Relaxed structures from a DFT study of Ni substituting for Co at the coincidence interface of Si-terminated CoSi2(111) with β-Si3N4(0001)

They can include metastable forms and reference structures, such as a clean host or a free molecule. Learned potentials proposed many of the starting structures, and made any amorphous part.

A periodic cell (Co19N32NiSi64), relaxed in r2SCAN with the first 26 atoms held:
116
Lattice="7.5171 0 0 -3.7586 6.51 0 3.7586 -2.17 27.2728" pbc="T T T"
Si 3.755 2.171 0.519
Si 0.167 2.176 0.615
Si -1.964 5.275 0.615
Si 1.785 5.571 0.615
Si 9.728 -1.459 23.218
Si 5.142 -1.187 23.218
Si 7.67 2.648 23.218
N -0.004 4.341 23.22
N 2.367 0.247 23.263
N 6.115 1.931 23.263
N 2.783 4.335 23.263
N 8.937 -1.884 24.659
N 5.17 -0.29 24.659
N 8.434 2.176 24.659
Si 2.268 1.125 24.775
Si 5.404 1.406 24.775
N 3.755 2.171 24.774
Si 3.593 3.982 24.775
Si 9.295 -1.256 26.278
Si 5.535 -0.913 26.278
Si 7.711 2.172 26.278
Si 3.755 2.171 26.638
Co 7.246 -2.151 27.038
Co 9.51 0.845 27.038
Co 5.784 1.308 27.038
Co -0.004 4.341 27.212
Si 3.702 0.014 2.109
Si 5.642 3.203 2.109
Si 1.915 3.288 2.109
Si 7.511 -0.002 2.202
Co 0.044 2.18 2.873
Co 3.756 2.169 2.872
Co -1.901 5.379 2.875
Co 1.843 5.462 2.876
Si 1.894 1.062 3.662
Si 5.649 1.111 3.662
Si -0.004 4.342 3.658
Si 3.727 4.338 3.662
Si -0.001 2.168 5.185
Si 3.752 2.167 5.18
Si -1.886 5.417 5.185
Si 1.87 5.426 5.186
Co 1.874 1.082 5.954
Co 5.63 1.083 5.953
Co -0.006 4.337 5.959
Co 3.752 4.336 5.954
Si 3.748 -0.004 6.726
Si 7.511 -0.002 6.723
Si 5.635 3.248 6.726
Si 1.875 3.257 6.728
Si 5.614 1.05 8.245
Si 1.849 1.103 8.246
Si 3.778 4.338 8.247
Si -0.01 4.332 8.26
Co 3.699 -0.013 9.038
Co 7.507 -0.004 9.031
Co 5.659 3.208 9.038
Co 1.892 3.295 9.039
Si 3.751 2.164 9.688
Si 0.044 2.148 9.802
Si -1.929 5.385 9.802
Si 1.861 5.473 9.801
Si 3.592 -0.013 11.299
Si 5.72 3.119 11.301
Si 1.942 3.395 11.301
Si 7.51 -0.004 11.372
Ni 3.751 2.167 11.994
Co 5.519 -0.859 12.14
Co 0.247 2.149 12.141
Co 5.489 5.211 12.141
Si -0.007 4.337 12.546
Si 1.953 0.906 12.899
Si 5.741 1.24 12.899
Si 3.559 4.354 12.898
Si 5.246 -1.133 14.406
Si 0.147 2.526 14.406
N -0.005 4.338 14.407
Si 5.866 5.112 14.406
N 2.339 0.298 14.522
N 6.08 1.879 14.521
N 2.84 4.33 14.522
N 5.144 -0.251 15.918
N 0.962 2.174 15.917
N 5.154 4.584 15.918
Si 2.363 1.191 15.965
Si 5.295 1.455 15.965
N 3.753 2.169 15.966
Si 3.601 3.862 15.965
Si 5.134 -1.159 17.387
N 2.35 0.229 17.407
N 6.136 1.924 17.406
Si 0.18 2.638 17.386
N -0.005 4.339 17.375
N 2.775 4.356 17.407
Si 5.946 5.03 17.386
N 5.151 -0.221 18.849
N 0.985 2.155 18.849
N 5.126 4.575 18.849
Si 2.379 1.146 18.871
Si 5.328 1.491 18.871
N 3.754 2.17 18.878
Si 3.555 3.872 18.872
Si 9.697 -1.492 20.311
Si 5.129 -1.145 20.311
N 2.357 0.22 20.333
N 6.142 1.935 20.332
Si 7.713 2.638 20.311
N -0.004 4.34 20.306
N 2.764 4.356 20.333
N 5.158 -0.227 21.775
Si 2.375 1.157 21.796
Si 5.322 1.482 21.796
N 0.976 2.154 21.775
N 3.754 2.171 21.808
Si 3.567 3.872 21.796
N 5.13 4.585 21.775

A periodic cell (Co19N32NiSi64), relaxed in r2SCAN with the first 26 atoms held:
116
Lattice="7.5171 0 0 -3.7586 6.51 0 3.7586 -2.17 27.2728" pbc="T T T"
Si 3.755 2.171 0.519
Si 0.167 2.176 0.615
Si -1.964 5.275 0.615
Si 1.785 5.571 0.615
Si 9.728 -1.459 23.218
Si 5.142 -1.187 23.218
Si 7.67 2.648 23.218
N -0.004 4.341 23.22
N 2.367 0.247 23.263
N 6.115 1.931 23.263
N 2.783 4.335 23.263
N 8.937 -1.884 24.659
N 5.17 -0.29 24.659
N 8.434 2.176 24.659
Si 2.268 1.125 24.775
Si 5.404 1.406 24.775
N 3.755 2.171 24.774
Si 3.593 3.982 24.775
Si 9.295 -1.256 26.278
Si 5.535 -0.913 26.278
Si 7.711 2.172 26.278
Si 3.755 2.171 26.638
Co 7.246 -2.151 27.038
Co 9.51 0.845 27.038
Co 5.784 1.308 27.038
Co -0.004 4.341 27.212
Si 3.7 0.013 2.106
Si 5.639 3.2 2.106
Si 1.914 3.285 2.107
Si 7.509 -0.004 2.2
Co 0.043 2.176 2.869
Co 3.753 2.166 2.87
Co -1.904 5.377 2.871
Co 1.842 5.459 2.871
Si -0.006 4.338 3.643
Si 1.891 1.059 3.66
Si 5.647 1.108 3.656
Si 3.725 4.335 3.657
Si -0.004 2.159 5.178
Si 3.746 2.161 5.177
Si -1.893 5.413 5.179
Si 1.867 5.422 5.179
Co 5.628 1.077 5.946
Co -0.011 4.33 5.936
Co 3.745 4.332 5.948
Co 1.867 1.075 5.954
Si 3.745 -0.011 6.708
Si 7.504 -0.009 6.729
Si 5.629 3.243 6.705
Si 1.868 3.25 6.719
Si 5.606 1.044 8.237
Si 1.845 1.095 8.247
Si -0.019 4.32 8.231
Si 3.767 4.327 8.239
Co 3.701 -0.036 9.009
Co 7.495 -0.013 9.04
Co 5.655 3.209 9.008
Co 1.872 3.295 9.029
Si 3.745 2.152 9.697
Si 0.029 2.142 9.797
Si -1.934 5.378 9.785
Si 1.857 5.46 9.786
Si 3.57 -0.011 11.261
Si 5.695 3.105 11.267
Si 1.954 3.33 11.286
Si 7.524 -0.01 11.385
Co 3.757 2.135 11.954
Co 0.226 2.136 12.145
Co 5.494 5.209 12.135
Ni 5.522 -0.862 12.15
Si -0.024 4.313 12.535
Si 2.004 0.947 12.911
Si 5.663 1.294 12.934
Si 3.611 4.233 12.906
Si 5.241 -1.115 14.434
Si 0.159 2.522 14.411
N 0.005 4.346 14.396
Si 5.865 5.111 14.406
N 2.334 0.291 14.531
N 6.094 1.888 14.547
N 2.842 4.359 14.513
N 5.137 -0.237 15.937
N 0.97 2.182 15.925
N 5.156 4.581 15.92
Si 2.366 1.191 15.969
Si 5.295 1.47 15.981
N 3.75 2.179 15.964
Si 3.596 3.872 15.961
Si 5.133 -1.153 17.398
N 2.351 0.231 17.411
N 6.138 1.931 17.419
Si 0.184 2.642 17.392
N -0.004 4.343 17.378
N 2.775 4.364 17.408
Si 5.945 5.031 17.388
N 5.151 -0.216 18.858
Si 2.38 1.148 18.875
Si 5.328 1.496 18.88
N 0.987 2.158 18.853
N 3.754 2.173 18.879
Si 3.555 3.875 18.872
N 5.125 4.577 18.851
Si 9.697 -1.49 20.312
Si 5.129 -1.144 20.316
N 2.357 0.221 20.334
N 6.143 1.938 20.338
Si 7.714 2.64 20.314
N -0.004 4.342 20.307
N 2.764 4.357 20.334
N 5.158 -0.226 21.778
Si 2.375 1.158 21.797
Si 5.321 1.483 21.798
N 0.977 2.155 21.776
N 3.755 2.171 21.808
Si 3.567 3.872 21.796
N 5.13 4.585 21.776

A slab (Co19N32NiSi64), relaxed in r2SCAN with the first 26 atoms held:
116
Lattice="7.5171 0 0 -3.7586 6.51 0 0 0 38.84" pbc="T T F"
Si 0.153 2.648 15.513
N -0.004 4.341 15.516
Si -1.548 5.051 15.513
Si 1.383 5.323 15.513
N 2.367 0.247 15.559
N 6.115 1.93 15.559
N 2.783 4.335 15.559
N 0.917 2.176 16.954
N -2.339 4.626 16.954
N 1.41 6.22 16.954
Si 2.268 1.125 17.071
Si 5.404 1.406 17.071
N 3.755 2.171 17.07
Si 3.593 3.981 17.071
Si 0.194 2.171 18.574
Si -1.982 5.254 18.574
Si 1.775 5.597 18.574
Si 3.755 2.171 18.934
Co 1.993 0.845 19.334
Co 5.784 1.308 19.334
Co 3.487 4.359 19.334
Co -0.004 4.341 19.508
Si 7.513 0.001 20.088
Si 3.926 0.006 20.184
Si 1.795 3.105 20.184
Si 5.544 3.401 20.184
N -0.004 4.34 6.496
N 2.316 0.264 6.726
N 6.125 1.877 6.726
N 2.823 4.369 6.726
Si -0.028 2.67 6.977
Si -1.438 5.197 6.978
Si 1.455 5.154 6.978
Si 2.369 1.163 8.145
Si 5.32 1.474 8.145
Si 3.575 3.874 8.145
N 3.755 2.17 8.188
N 1.012 2.252 8.244
N -2.32 4.505 8.245
N 1.297 6.264 8.245
N 2.315 0.241 9.673
N 6.146 1.888 9.673
Si 0.178 2.627 9.724
N -0.004 4.34 9.679
N 2.804 4.382 9.673
Si -1.578 5.04 9.724
Si 1.39 5.354 9.724
Si 2.382 1.146 11.144
Si 5.329 1.494 11.144
N 3.755 2.17 11.149
Si 3.554 3.872 11.144
N 0.991 2.161 11.165
N -2.389 4.569 11.165
N 1.386 6.292 11.165
N 2.36 0.224 12.619
N 6.138 1.936 12.619
Si 0.191 2.637 12.618
N -0.004 4.34 12.609
N 2.766 4.352 12.619
Si -1.576 5.023 12.618
Si 1.374 5.361 12.618
Si 2.377 1.156 14.087
Si 5.322 1.484 14.087
N 0.976 2.151 14.075
N 3.755 2.171 14.099
Si 3.566 3.872 14.087
N -2.39 4.587 14.075
N 1.403 6.284 14.074
Si 1.885 1.033 21.673
Si 5.675 1.133 21.671
Si 3.698 4.363 21.672
Si -0.006 4.347 21.767
Co 3.807 0.014 22.447
Co 7.51 0.005 22.445
Co 1.855 3.208 22.443
Co 5.598 3.304 22.446
Si -0.038 2.17 23.224
Si 3.754 2.174 23.223
Si 1.892 5.4 23.224
Si -1.871 5.458 23.225
Si 3.761 0.009 24.759
Si 7.51 0.008 24.758
Si 1.868 3.253 24.757
Si 5.624 3.271 24.759
Co -0.016 2.178 25.513
Co 3.751 2.179 25.521
Co -1.883 5.443 25.513
Co 1.877 5.426 25.511
Si 1.869 1.1 26.293
Si 5.63 1.09 26.292
Si -0.007 4.351 26.289
Si 3.756 4.354 26.292
Si -0.01 2.195 27.814
Si 3.75 2.193 27.83
Si -1.884 5.449 27.814
Si 1.872 5.446 27.813
Co 1.866 1.105 28.593
Co 5.632 1.1 28.593
Co -0.007 4.36 28.586
Co 3.754 4.364 28.592
Si -0.008 0.016 29.361
Si 3.749 0.016 29.379
Si -1.886 3.269 29.381
Si 1.872 3.273 29.38
Si 1.882 1.118 30.893
Si 5.62 1.117 30.893
Si -0.007 4.366 30.882
Si 3.752 4.353 30.892
Ni -0.007 0.025 31.695
Co 3.75 0.03 31.669
Co -1.889 3.278 31.671
Co 1.875 3.279 31.671
Si 3.752 2.195 32.328
Si -0.007 2.236 32.352
Si -1.851 5.429 32.35
Si 1.836 5.429 32.351
